Computed values

We ran transition-state theory on r2SCAN+rVV10 on the reaction ZnEt2 → ZnEt* + Et* (ZnEt2 = diethylzinc) on amorphous Al2O3 with 7.2 OH per 100 Å² of surface (1.11 nm² cell, gas at 10 Pa) (remark: this method missed its lab check on sticking probabilities; a higher saddle may lie on the way; a lower path may exist; one patch of a glass that a learned potential made; other bonds change too; the product can fall back, so it assumes a further step that takes 1 s; the product is barely a minimum; the slab has a lower form; with estimated vibrations) and found that its log10 of the site-normalised net rate (s⁻¹) at 150 °C, parallel reactions not considered is -15.3, its log10 of the site-normalised net rate (s⁻¹) at 250 °C, parallel reactions not considered is -15.1, its log10 of the site-normalised net rate (s⁻¹) at 350 °C, parallel reactions not considered is -14.9 and its log10 of the site-normalised net rate (s⁻¹) at 450 °C, parallel reactions not considered is -14.8.

We ran r2SCAN+rVV10//rev-vdW-DF2 on the reaction CH2C(O)CHC(CH2)O* → CH2C(O)CHC(CH)O* + H* on Co(0001) (remark: not checked against measurements; its magnetic state may differ from rev-vdW-DF2's) and found that its reaction energy for separately adsorbed reactants and products is 0.13 eV.

When the gas-phase ligand exchange Al(CH3CH(CH3)O)(CH3)2 + AlH3 → AlH(CH3CH(CH3)O)(CH3) + AlH2(CH3) is calculated with ωB97X-D3(BJ), the reacting Al-C bond length in reactant 1 is 1.95 Å, the MBO of the reacting Al–C bond in reactant 1 is 1.08, the net charge on the Al atom in reactant 1 by Hirshfeld partitioning is 0.61 e, the second reactant's reacting Al–H bond length is 1.59 Å, the second-reactant Mayer bond order for the Al–H bond that undergoes reaction is 0.95 and the q(Al) (Hirshfeld, second reactant) is 0.49 e.

When Hf(OEt)4 adsorbed on bare Cu(111) (coverage 0.67 per nm², intact) is calculated with r2SCAN+rVV10 (remark: this method missed its lab check; counts from the monomer, though the vapour can be largely dimers), the Ead (negative values indicate attraction to the surface) is -1.85 eV.

We ran r²SCAN on hydrogen interstitial (H_i) in amorphous Ga-Zn oxide with Ga:Zn = 1:2 (156-atom sample no. 5, Fermi level at the conduction band minimum, against ½H2) (remark: a learned potential made the glass; not checked against measurements) and found that its formation energy of the most favorable site in the +1 charge state is -0.83 eV and its E_form at the most stable site (q = -1, hydride only for q = -1) is -0.10 eV.

When an O atom (bonded to 1 In and 3 Zn; to 2 In and 2 Zn without the defect; 1.89 Å from the defect) at an O vacancy holding one H (charge -1; as H on metal; the missing O was bonded to 2 In and 2 Zn; nearest metals Zn at 1.9 Å, Zn at 2.0 Å, In at 2.2 Å, In at 2.4 Å and Zn at 3.3 Å) in amorphous indium zinc oxide with an atomic In:Zn ratio of 1:2 is calculated with r²SCAN (remark: such values missed their lab check; a learned potential made the glass; it may ionize in a larger cell; metals trap two of the electrons, and in HSE06 such forms are almost never as stable as charge +1; the sign means little, as η is near 1), the ¹⁷O QCC (C_Q) is 3.38 MHz and the asymmetry parameter η of the electric field gradient tensor is 0.91.

We ran r2SCAN+rVV10 on wurtzite-phase ZnO ((0001) film at +2% biaxial strain) and found that its mean atomic charge of Zn from Bader analysis is 1.29 e and its mean atomic charge of O from Bader analysis is -1.29 e.

When V_O in HfZrO4 (Pc) (polar orthorhombic phase, Hf and Zr in alternate (001) planes, charge -1, spin 1/2, on the O site with 2 Hf and 2 Zr at a mean 2.19 Å, about C1 symmetry, nucleus: Hf with 6 O at 2.04 to 2.23 Å, 3.39 Å from the atom with the most spin) is calculated with HSE, the spin-up minus spin-down electron count in the atom's Voronoi cell is 0.113 electrons, the s-projected spin magnetization within the atom's PAW sphere is 0.002 electrons, the p-projected spin magnetization within the atom's PAW sphere is 0.003 electrons and the d contribution to the site's PAW-sphere spin magnetisation is 0.060 electrons.

We ran GGA-PBEsol on polar orthorhombic Hf0.5Zr0.5O2 (space group 29) with cation-site Sc at 12.5% and compensating O vacancies on 3.12% of the O sublattice ((001) film at +2% biaxial strain, one quasi-random Hf14Zr14Sc4O62 cell, single domain, axis 1 the long one and 3 along the polarization as counted from fluorite) (remark: not checked against measurements) and found that its second-order elastic constant C11 is 245 GPa, its second-order elastic constant C22 is 332 GPa, its second-order elastic constant C33 is 347 GPa, its second-order elastic constant C23 is 104 GPa, its second-order elastic constant C13 is 78 GPa and its second-order elastic constant C12 is 71 GPa.

We ran r²SCAN on the bcc Mo(110) / 4 atomic planes of fcc Al(111) / bcc Mo(110) junction (listed from the bottom up, strained by up to 2.8%, close-packed rows parallel) (remark: an idealized interface; a layer is distorted or partly rebuilt) and found that its σ_Bader(Mo, bottom) is -6.1 e/nm², its areal Bader charge density of the Al is 12.2 e/nm² and its net charge per unit area of the top Mo from Bader analysis is -6.1 e/nm².

We ran r2SCAN+rVV10 on polar orthorhombic (Pca21) HfO2 with Lu on 18.8% of the cation sites and compensating vacancies on 4.69% of the O sites (stress-free, one quasi-random Hf26Lu6O61 cell, uniform polarization reversal through the tetragonal structure) (remark: not checked against measurements; the polar phase is strongly distorted; a more distorted form of the stress-free polar phase is lower; the tetragonal structure is distorted; the reversed state isn't stable) and found that its energy barrier to the tetragonal phase is 20.4 meV per formula unit.

We ran r²SCAN on a Ga atom (neighbours O at 1.82, 1.82 and 1.83 Å; H at 1.63 Å; nearest metal Zn at 2.66 Å; 1.63 Å from the defect) at interstitial H (charge -1; as H on metal; nearest metals Ga at 1.6 Å, Zn at 1.7 Å, In at 3.3 Å, Ga at 3.4 Å and In at 3.4 Å) in underdense amorphous InGaZnO4 of density 5.24 g/cm³ (remark: not checked against measurements; a learned potential made the glass; usually not the lowest form at this charge; without the cell's charged background, about 0.2 eV higher per unit of positive charge; with the core hole its sign may differ) and found that its initial-state ΔBE(Ga 1s) vs. the Ga mean in the defect-free film is 0.09 eV and its initial-state contribution to the Ga 1s binding energy shift, referenced to the same atom with no defect present is -0.07 eV.

When the reaction O-SiMe3* + H → O-SiMe2* + CH4 (ligand's removal by a hydrogen atom; following O-H* + SiMe3(NMe2) → O-SiMe3* + HNMe2; the grafted Si is bonded to one O of the surface) on alpha-cristobalite SiO2 (101) surface, single silanol coverage 4.9 /nm² (1.63 nm² cell) is calculated with ωB97M-V//r2SCAN+rVV10 with a CCSD(T) cluster correction (remark: not checked against measurements; a lower path may exist), the barrier height referenced to the adsorbed state is 1.26 eV, the saddle-point energy relative to the separated reactants is 1.25 eV and the activation energy of the reverse reaction starting from the adsorbed products is 1.96 eV.

We ran r²SCAN on Pd on Al's site paired with one Al vacancy in PdAl (P213) (remark: not checked against measurements) and found that its E_bind (energy cost of separating the pair) for Al vacancy and Pd on Al's site is 0.29 eV.

We ran TASK on r2SCAN+rVV10 geometries on 2H-WS2 (P63/mmc) with a substitutional P_S density of 3.7×10²⁰ cm⁻³ (1% of the S sublattice) (bulk layered crystal, periodic array of neutral dopants, at the undoped r2SCAN+rVV10 lattice, no spin-orbit coupling) (remark: the same calculation in HSE06 missed its lab check) and found that its free-hole optical mass m_opt is 0.709 m_0 and its ħω_p is 0.845 eV.

When an isolated P⁰–P⁰ atom pair (lowest electronic state found, spin-unrestricted) is calculated with scalar-relativistic r2SCAN, the N↑ − N↓ at 1.5 Å separation is 0.00, the N↑ − N↓ at 1.6 Å separation is 0.00 and the N↑ − N↓ at 1.8 Å separation is 0.00.

We ran r2SCAN+rVV10 on the reaction [C5H14NSi]* + SiH2(NEt2)2 → NEt2* + [C5H14NSi]SiH2(NEt2)* (SiH2(NEt2)2 = bis(diethylamino)silane) at a full inhibitor layer of (dimethylamino)trimethylsilane (bound by SiMe3(NMe2) → SiC5H14N* + ½ H2; 1.9 per nm²) on Ru (0001), bare (1.57 nm² cell) (remark: not checked against measurements; from a constrained structure, not a true saddle) and found that its ETS − E(separated reactants) is 2.85 eV and its surface reaction barrier starting from the adsorbed state is 3.39 eV.

We ran LAK on r2SCAN geometries on 4H-SiC:Bi (P63mc, [Bi] = 1.3×10²¹ cm⁻³, 2.78% of C sites) (periodic array of neutral dopants, site beside 4 Si (hexagonal), at the undoped r2SCAN lattice, site symmetry 3m, no spin-orbit coupling) (remark: not checked against measurements; another form is close in energy, and other methods may prefer it; its carriers are neither clearly free nor bound; the valence band edge is ill-defined) and found that its calculated mean energy of the majority-spin Bi p level in the gap (above the valence band edge) is 0.35 eV, its calculated bottom of the majority-spin Bi p level in the gap (above the valence band edge) is -0.32 eV, its calculated top of the majority-spin Bi p level in the gap (above the valence band edge) is 1.00 eV, its in-gap Bi p-level filling (majority spin) is 100 % and its share on Bi of the majority-spin Bi p level in the gap is 30 %.

When the step along [011] on the Al-ended (100) surface of NiAl (Pm-3m) (unreconstructed, one layer high, from the vicinal (3 -1 1) surface with terraces 6.1 Å wide, third lowest-energy edge termination in PBEsol at midway chemical potentials, whose least coordinated atom is Al with 4 neighbours, with 1 more Al atom per period than the crystal and its terraces would have, for the Al atom with 9 neighbours within 2.98 Å) is calculated with GGA-PBEsol, the outward relaxation perpendicular to the vicinal surface relative to the bulk-terminated position is 0.02 Å and the mean bond-length relaxation (d − d_bulk)/d_bulk is 1.0 %.

When the gas-phase reaction Hf(CH3O)3Cp + Si(NH2)4 → Hf(CH3O)3(NH2) + Si(NH2)3(cyclo[CHCHCHCHCH]) (second reactant: a molecular model of an amino group; surface modeled: silicon nitride) is calculated with r2SCAN-D4//ωB97X-D3(BJ) (remark: not checked against measurements), the enthalpy change from reactants to products at 298 K is 126.1 kJ mol⁻¹.

When Al0.75Sc0.25N in the flat-layer P6_3/mmc-type hexagonal structure (planarity imposed), 25% of cation sites occupied by Ga (stress-free, one quasi-random Al24Sc12Ga12N48 cell) is calculated with r2SCAN+rVV10 (remark: not checked against measurements), the relative energy (wurtzite phase = 0) is 186.2 meV per formula unit.

When a free-standing 0.57 nm diameter [111] nanowire of Ir (Fm-3m) (12 atoms per repeat) is calculated with PBEsol on rescaled r2SCAN geometries (remark: not checked against measurements), the energy per atom relative to the bulk crystal at 0 K is 2.181 eV/atom and the energy relative to bulk, normalised to the nominal surface area (T = 0 K) is 3.53 J m⁻².

When the gas-phase abstraction Ru(dmbd)(CO)3 + CH3 → Ru(CH3C(CH2)C(CH2)CH2)(CO)3 + CH4 (dmbd: 2,3-dimethylbutadiene) is calculated with transition-state theory with Eckart tunneling on ωB97M-V//ωB97X-D3(BJ) (remark: not checked against measurements), the log10 k_HPL at 100 °C (k in cm³/molecule/s) is -18.8, the log10 k_HPL at 200 °C (k in cm³/molecule/s) is -17.8, the log10 k_HPL at 300 °C (k in cm³/molecule/s) is -17.1 and the log10 k_HPL at 400 °C (k in cm³/molecule/s) is -16.5.

We ran a collision-limit estimate on CCSD(T)//PBE0-D3(BJ) on the gas-phase reaction Ga(NEt2) → Ga + NEt2 (remark: not checked against measurements) and found that its log10 k∞ (s⁻¹), upper bound, 200 °C is -16.9, its log10 k∞ (s⁻¹), upper bound, 300 °C is -11.0 and its log10 k∞ (s⁻¹), upper bound, 400 °C is -6.9.

We ran rev-vdW-DF2 on the reaction HBr* → Br* + H* on Si-terminated Mo3Si(110) (remark: this method missed its lab check) and found that its activation energy from the adsorbed reactant is 0.02 eV and its transition-state energy referenced to the vapour-phase reactant is -0.35 eV.

When gaseous SiH2Cl2 (name: dichlorosilane (DCS)) is calculated with CCSD(T)//ωB97X-D3(BJ) (remark: not checked against measurements), the VDE of the anion is 2.49 eV.

When an O atom (bonded to 3 In and 1 Ga; 3.02 Å from the defect) at interstitial H (charge +1; as a hydroxyl; nearest metals Ga at 2.4 Å, Zn at 2.7 Å, In at 2.7 Å, Ga at 2.8 Å and In at 3.0 Å) in amorphous In-Ga-Zn-O (In:Ga:Zn = 1:2:1) is calculated with r²SCAN (remark: such values missed their lab check; a learned potential made the glass), the ¹⁷O QCC (C_Q) is 1.58 MHz and the asymmetry parameter η of the electric field gradient tensor is 0.19.

We ran transition-state theory on optB88-vdW//r2SCAN+rVV10 on the reaction O-H* + Hf(NMe2)4 → O-Hf(NMe2)3* + HNMe2 (Hf(NMe2)4 = tetrakis(dimethylamido)hafnium) at a full inhibitor layer of pyridine (bound by pyridine + H* → C5H6N*; 1.4 per nm²), less one molecule per cell, on amorphous TiO2 with 4.1 OH per 100 Å² of surface (1.46 nm² cell, gas at 10 Pa) (remark: not checked against measurements; from a constrained structure, not a true saddle; one patch of a glass that a learned potential made; with estimated vibrations) and found that its log10 of the site-normalised net rate (s⁻¹) at 150 °C, parallel reactions not considered is 4.1, its log10 of the site-normalised net rate (s⁻¹) at 250 °C, parallel reactions not considered is 4.1 and its log10 of the site-normalised net rate (s⁻¹) at 350 °C, parallel reactions not considered is 4.0.

We ran r²SCAN on interstitial F in amorphous In-Ga oxide (In:Ga = 3:1) (charge -1, as a fluoride ion, with F bonded to In at 2.20 Å, In at 2.25 Å) (remark: a learned potential made the glass) and found that its highest harmonic frequency from a partial Hessian of the defect atoms only is 339 cm^-1 and its net atomic charge of that F from Bader analysis is -0.80 e.

We ran ωB97M-V//ωB97X-D3(BJ) on the dissociation of SbOF into SbO and F in the gas phase (remark: not checked against measurements) and found that its bond dissociation energy (BDE) at 0 K is 4.66 eV.

We ran r2SCAN+rVV10 on the etch step Cl2(g) → Cl (on the site's neighbour Si) + Cl (on the site's own Si), with the surface's Si-Si (the named bond) parted (the first reaction of Cl2 near the Si-Si dimer bond of (*O)(*Si)(*SiCl)SiCl; O inserted in one of its back bonds) on Cl-terminated Si(100)-(2×1) (one Cl per dimer atom) (1.18 nm² cell) (remark: so low a frequency is only rough) and found that its TS imag. freq. (lower limit) is 102 cm^-1.

When the elementary step SiFI2* → SiI2* + F* on the Si-terminated (011) surface of IrSi (axes b < a < c) is calculated with rev-vdW-DF2 (remark: not checked against measurements), the reaction energy for separately adsorbed reactants and products is -0.60 eV.